Computed values

DD-RSH-CAM run on monoclinic ZrO₂ in P2₁/c, Gd replacing Zr (remark: this charge state isn't settled) finished: nearest-neighbour Gd–O distance, charge state +1 = 2.20 Å, displacement of Gd from the lattice site in charge state +1 = 0.19 Å, nearest-neighbour Gd–O distance, charge state -1 = 2.21 Å, displacement of Gd from the lattice site in charge state -1 = 0.06 Å
r2SCAN run on a-InGaZnO (In:Ga:Zn = 4:1:1), O atom (bonded to 3 In at 2.09 to 2.17 Å), defect-free, quenched sample 4 (remark: such values missed their lab check; a learned potential made the glass) finished: NQCC C_Q for ¹⁷O = -3.66 MHz, EFG tensor asymmetry = 0.88
r²SCAN+rVV10 run on isolated Al adatom on the bare GaN(101̄0) surface finished: shortest distance to an N atom at the most stable adsorption site = 1.90 Å, zad − z_top(clean) at the lowest-energy site = 1.66 Å, net atomic charge from Bader analysis at the most stable site = 0.93 e, absolute value of the Hirshfeld-projected spin moment on the adatom, most stable site = 0.55 μB
ωB97M-V//ωB97X-D3(BJ) run on gas-phase dissociation SiEt(NMe2)2⁻ → SiEt(NMe2)⁻ + NMe2 (remark: not checked against measurements) finished: dissociation energy (T = 0 K) = 3.37 eV
PBE0-D3(BJ)//ωB97X-D3(BJ) run on gas-phase dissociation ZnF(acac) → Zn(acac) + F, acac: acetylacetonato (remark: not checked against measurements) finished: D_0 = 5.17 eV
B2GP-PLYP-D3(BJ)//ωB97X-D3(BJ) run on gas-phase dissociation nOctSH → CH3CH2CH2CH2CH2CH2CH2CH2 + SH, parent molecule: 1-octanethiol (remark: not checked against measurements) finished: D_0 = 3.06 eV
ωB97X-D3(BJ) run on gaseous BF2(NH3)⁺, singlet, cation of: amminedifluoroboron (remark: a structure keeps a stray imaginary mode) finished: energy of zero-point vibrations = 1.366 eV, highest vibrational frequency in the harmonic approximation = 3491 cm⁻¹
PBE0-D3(BJ)//ωB97X-D3(BJ) run on gas-phase dissociation PH2(vinyl) → PH(vinyl) + H (remark: not checked against measurements) finished: D_0 = 3.07 eV
transition-state theory on r²SCAN+rVV10 (no better than guessing on published processes) run on uncovered Ru(0001) vs. NH₂/NH-terminated amorphous Si₃N₄ (4.3 and 4.3 per nm² respectively), initial uptake of bis(2,4-dimethylpentadienyl)ruthenium after the inhibitor acetic acid (100 Pa; a full layer wherever it stays), precursor at 10 Pa (remark: this method missed its lab check on sticking probabilities; first steps on ideal surfaces, not a film's selectivity; one patch of a glass that a learned potential made; the slab has a lower form; this approach missed its lab check on selectivity; uptake on Ru(0001) is rough; uptake on Si3N4 is rough) finished: log10 of the uptake rate ratio of Ru(0001) to Si₃N₄ at 150 °C = -13.8, log10 of the uptake rate ratio of Ru(0001) to Si₃N₄ at 250 °C = -11.3, log10 of the uptake rate ratio of Ru(0001) to Si₃N₄ at 350 °C = -9.5
optB88-vdW//rev-vdW-DF2 run on layer of adsorbed C2H5C5H4 on a Co(0001) slab, 1.33 nm² cell (remark: not checked against measurements; at best metastable in rev-vdW-DF2; a forced packing, past saturation) finished: adsorbate formation energy averaged over the layer, 4.5 nm⁻², with chemical potentials set by CH₄(g) and H₂(g) = 6.72 eV
CCSD(T)//ωB97X-D3(BJ) run on gas-phase dissociative electron attachment e⁻ + MgH(OMe) → Mg(OMe) + H⁻ (remark: not checked against measurements) finished: thermochemical reaction threshold ΔE(0 K) = 2.25 eV
binary-encounter-Bethe (BEB) theory on Hartree-Fock orbitals with an ωB97M-V threshold run on gaseous AlCl2(OCH2CF3), name: dichloro(2,2,2-trifluoroethoxo)aluminium (remark: not checked against measurements) finished: total electron impact ionisation cross-section at 12 eV = 0.0854 Å², total electron impact ionisation cross-section at 15 eV = 1.13 Å², total electron impact ionisation cross-section at 20 eV = 3.86 Å², total electron impact ionisation cross-section at 30 eV = 8.63 Å², total electron impact ionisation cross-section at 50 eV = 13.4 Å², total electron impact ionisation cross-section at 70 eV = 14.9 Å²
r²SCAN ΔSCF on r²SCAN+rVV10 geometries run on RuAl(110) (clean surface), C atom (bonded to 3 H and In) of intact adsorbed InMe3, coverage 1.00 per nm² (remark: not checked against measurements; at best metastable, as a reacted form is lower) finished: ΔEB(C 1s) relative to gas-phase TMIn (C bound to 3 H and In), with Φ of the adsorbate-free surface added to the adsorbate's EB = -1.51 eV, initial-state part of the C 1s shift (relative to C bonded to 3 H and In in gaseous InMe3, after adding the adsorbate-free surface's work function) = 0.53 eV, final-state (screening) part of the C 1s shift (relative to C bonded to 3 H and In in gaseous InMe3, after adding the adsorbate-free surface's work function) = -2.04 eV
r²SCAN+rVV10 run on Ba-doped, O-deficient tetragonal Hf₀.₅Zr₀.₅O₂ (P42/nmc) with Ba on 9.38% of cation sites and compensating vacancies on 4.69% of O sites, stress-free, one quasi-random Zr15Hf14Ba3O61 cell (remark: the tetragonal cell is distorted, and is tetragonal only on average) finished: ρ = 7.929 g/cm^3, effective polar phonon frequency ω_eff = 254 cm⁻¹
transition-state theory on r²SCAN+rVV10 run on Mo(110) (clean surface), reaction MoCl5 → MoCl4* + Cl* at a full inhibitor layer of methanesulfonic acid (bound by MeSO3H → CH3SO3* + ½ H2; 5.9 per nm²), less one molecule per cell,, 1.54 nm² cell, gas at 10 Pa (remark: not checked against measurements; a higher saddle may lie on the way; an unconfirmed saddle; each molecule is taken to wait as the bound ion; the adsorbed precursor is ionized, so this holds only at about one per cell; the reference layer relaxed to a lower form; with estimated vibrations) finished: log₁₀ of the Arrhenius prefactor for the surface reaction starting from the adsorbed state, in s⁻¹, at 400 °C = 12.0, log10 k_fwd (k_fwd in s⁻¹, adsorbed reactant) at 400 °C = -4.2
ωB97M(2)//PBE0-D3(BJ) run on gas-phase reaction SnH3(NH2) → SnH2 + NH3 (remark: not checked against measurements) finished: enthalpy of activation, ΔH‡, at T = 298 K for one step = 211.4 kJ/mol
B2GP-PLYP-D3(BJ)//ωB97X-D3(BJ) run on gas-phase dissociative electron attachment e⁻ + InF3(NHMe2) → InF3⁻ + HNMe2 (remark: not checked against measurements) finished: thermochemical reaction threshold ΔE(0 K) = -0.77 eV
r²SCAN ΔSCF on r²SCAN+rVV10 geometries run on bare Cu(100) slab, surface Cu atom (bonded to 8 Cu, and to Cl of the adsorbate; level with the adsorbate-free surface's top heavy atom; one of 4 alike) beside reacted MoO2Cl2 (split into ClMoO2 (on Cu) and Cl (on Cu)), coverage 0.99 per nm² (remark: its lab check passed, but had no case like this; other products may be lower) finished: Fermi-referenced Cu 2p3/2 XPS binding energy calibrated to a single measured peak = 932.55 eV, EB(Cu 2p3/2) − EB(substrate Cu 2p3/2) = -0.25 eV, initial-state part of BE(Cu 2p3/2) − BE(substrate Cu 2p3/2) = -0.60 eV, relaxation contribution to the Cu 2p3/2 chemical shift with respect to the substrate peak = 0.35 eV
PBEsol run on clean Si0.5Ge0.5(001)-2×1, band of the Si-H stretch of SiH bonded to two Ge and Si (one mode per cell) at the reacting site after the step SiH4(g) → SiH3* + H* (at the two atoms of one dimer (bare Si and bare Si)), 2.5 nm² cell (remark: the product may have lower forms) finished: band position (harmonic approximation) = 2084 cm⁻¹
LDA on r²SCAN+rVV10 geometries run on unsupported (001) slab of rutile TiO₂ (space group P42/mnm) containing 9 cation layers, bare (remark: not checked against measurements; these methods wrongly put other TiO2 phases below rutile) finished: ΔE vs. bulk rutile (P42/mnm) = 508.6 meV per cation
HSE06 on r²SCAN geometries run on amorphous Ga-Zn oxide (Ga:Zn = 1:1), O atom (neighbours Zn at 1.96 Å (which has 3 O), Zn at 2.03 Å (4 O), Zn at 2.05 Å (4 O), Zn at 2.22 Å (4 O); 4.25 Å from the defect) at an O vacancy holding one H (charge 0; as H on metal; the missing O was bonded to 1 Ga and 3 Zn; nearest metals Ga at 1.9 Å, Zn at 2.4 Å, Zn at 2.6 Å, Ga at 2.8 Å and Zn at 2.9 Å) (remark: a learned potential made the glass; this form is never the stable one in HSE06) finished: s-channel spin population in the atom's projector augmented-wave sphere = 0.005 electrons, p-projected spin density integrated over the atomic PAW sphere = 0.086 electrons
ωB97M-V without VV10//ωB97X-D3(BJ) run on gaseous Ge(SiH3)2, name: bis(silyl)germanium finished: electric dipole moment = 0.61 D
DD-PBE0 run on H interstitial in amorphous Ga-Zn-O (Ga:Zn = 2:1), 168-atom sample no. 7 (remark: a learned potential made the glass; the activation energy is too high, to judge by measurements) finished: Em (long-range, from the deepest site), q = +1 = 1.33 eV
RPBE run on C54 TiSi2 in Fddd, N on Si's site (remark: not checked against measurements) finished: relaxation volume ΔV_rel = -5.1 Å^3, biaxial strain coefficient of the formation energy, (001) plane, tensile strain positive = 40 meV/%, ∂E_form/∂ε for [100] uniaxial loading with free lateral relaxation, tensile strain positive = 9 meV/%